{"formula": "non-crystalline ZnO-Ga2O3-SnO2 (molar ratio 79.3:14.9:5.7)", "xc": "r2SCAN+rVV10", "remark": "a learned potential made the glass", "density [g/cm³]": 5.502, "Young's modulus [GPa]": 93.5, "mean coordination of the cations": 4.32, "mean bond length [Å]": 1.961, "formation energy [eV/atom]": -1.69}
{"formula": "amorphous As29Si12Se36S23", "xc": "r2SCAN with HSE06's shift", "remark": "a learned potential made the glass", "refractive index at 1550 nm": 2.413}
{"formula": "non-crystalline SiO2-Al2O3-La2O3 (molar ratio 78.8:17:4.2)", "xc": "DFT (r2SCAN)", "remark": "a learned potential made the glass", "formation energy [eV/atom]": -3.012}
{"formula": "non-crystalline In2O3-Al2O3-MgO-SnO2 (molar ratio 38.7:22.6:19.4:19.4)", "xc": "DFT (r2SCAN)", "remark": "a learned potential made the glass", "static dielectric constant": 12.9}
{"formula": "non-crystalline ZnO-Ga2O3-In2O3 (23.7 mol% Ga2O3 and 20.1 mol% In2O3, balance ZnO)", "xc": "DFT (r2SCAN)", "remark": "a learned potential made the glass", "static dielectric constant": 13.5}
{"formula": "amorphous Hf65Ba35 oxide", "xc": "r2SCAN+rVV10", "remark": "a learned potential made the glass", "density [g/cm³]": 7.738, "Young's modulus [GPa]": 87.3, "mean coordination of the cations": 6.47, "mean bond length [Å]": 2.368, "formation energy [eV/atom]": -3.59}
{"formula": "amorphous Si74Sr26 oxide", "xc": "r2SCAN+rVV10", "remark": "a learned potential made the glass", "density [g/cm³]": 2.969, "Young's modulus [GPa]": 57.7, "mean coordination of the cations": 4.63, "mean bond length [Å]": 1.975, "formation energy [eV/atom]": -3.07}
{"formula": "non-crystalline La2O3-ZrO2 (molar ratio 88.7:11.3)", "xc": "DFT (r2SCAN)", "remark": "a learned potential made the glass", "static dielectric constant": 25.7}
{"formula": "non-crystalline N55Si45 (ρ = 2.805 g/cm³)", "xc": "DFT (r2SCAN)", "remark": "a learned potential made the glass", "static dielectric constant": 8.68}
{"formula": "amorphous Fe55B35Cr10", "xc": "DFT (r2SCAN)", "remark": "a learned potential made the glass", "density [g/cm³]": 6.890, "mean coordination": 11.8, "mean bond length [Å]": 2.385, "formation energy [eV/atom]": 0.00265}
{"formula": "non-crystalline Al2O3-ZnO-B2O3 (molar ratio 29.5:56.1:14.4)", "xc": "DFT (r2SCAN)", "remark": "a learned potential made the glass", "static dielectric constant": 8.91}
{"formula": "non-crystalline Se74Ge17Te9", "xc": "r2SCAN with HSE06's shift", "remark": "a learned potential made the glass; this method failed a lab check: Tauc gap, between like materials", "computed Tauc gap [eV]": 1.43}
{"formula": "non-crystalline SnO2-Al2O3-WO3 (molar ratio 85.9:8.7:5.4)", "xc": "r2SCAN+rVV10", "remark": "a learned potential made the glass", "density [g/cm³]": 6.244, "Young's modulus [GPa]": 124, "mean coordination of the cations": 5.70, "mean bond length [Å]": 2.028, "formation energy [eV/atom]": -1.95}
{"formula": "non-crystalline Si58C19H16O7 (ρ = 2.292 g/cm³)", "xc": "DFT (r2SCAN)", "remark": "a learned potential made the glass", "static dielectric constant": 11.6}
{"formula": "non-crystalline SiO2-CaO-TiO2-B2O3 (molar ratio 61.4:16.9:15.9:5.8)", "xc": "r2SCAN+rVV10", "remark": "a learned potential made the glass", "density [g/cm³]": 2.507, "Young's modulus [GPa]": 59.0, "mean coordination of the cations": 4.31, "mean bond length [Å]": 1.808, "formation energy [eV/atom]": -3.03}
{"formula": "non-crystalline HfO2-SiO2-Al2O3-TiO2 (molar ratio 66.7:24:4.2:5.2)", "xc": "DFT (r2SCAN)", "remark": "a learned potential made the glass", "static dielectric constant": 13.9}
{"formula": "non-crystalline GeO2-SiO2-HfO2 (30 mol% SiO2 and 18 mol% HfO2, balance GeO2)", "xc": "r2SCAN+rVV10", "remark": "a learned potential made the glass", "density [g/cm³]": 3.965, "Young's modulus [GPa]": 54.2, "mean coordination of the cations": 4.30, "mean bond length [Å]": 1.779, "formation energy [eV/atom]": -2.42}
{"formula": "non-crystalline HfO2-Al2O3-Y2O3-Sc2O3 (molar ratio 57.1:18.6:15.7:8.6)", "xc": "DFT (r2SCAN)", "remark": "a learned potential made the glass", "static dielectric constant": 18.1}
{"formula": "non-crystalline HfO2-La2O3 (molar ratio 95.3:4.7)", "xc": "r2SCAN with HSE06's shift", "remark": "a learned potential made the glass", "computed Tauc gap [eV]": 5.55, "refractive index at 633 nm": 2.088}
{"formula": "non-crystalline Ga2O3-SiO2 (molar ratio 53.8:46.2)", "xc": "r2SCAN+rVV10", "remark": "a learned potential made the glass", "density [g/cm³]": 4.101, "Young's modulus [GPa]": 82.9, "mean coordination of the cations": 4.42, "mean bond length [Å]": 1.821, "formation energy [eV/atom]": -2.28}
{"formula": "amorphous Hf53Ta36Al11 oxide", "xc": "DFT (r2SCAN)", "remark": "a learned potential made the glass", "static dielectric constant": 17.7}
{"formula": "non-crystalline SiO2-Al2O3 (molar ratio 87.6:12.4)", "xc": "DFT (r2SCAN)", "remark": "a learned potential made the glass", "static dielectric constant": 4.40}
{"formula": "non-crystalline SiO2-HfO2-Al2O3 (molar ratio 52.6:42.1:5.3)", "xc": "r2SCAN with HSE06's shift", "remark": "a learned potential made the glass", "computed Tauc gap [eV]": 6.07, "refractive index at 633 nm": 1.714}
{"formula": "amorphous Si79Mg21 oxynitride with 16% N", "xc": "r2SCAN+rVV10", "remark": "a learned potential made the glass", "density [g/cm³]": 2.578, "Young's modulus [GPa]": 98.1, "mean coordination of the cations": 4.12, "mean bond length [Å]": 1.739, "formation energy [eV/atom]": -2.61}